First-principles data

crystal & symmetry & functional & magnetic moment [Bohr magnetons per atom] \\
\hline
triclinic Ca$_{2}$CrN$_{3}$ & #2 & DFT-PBE & 0.00 \\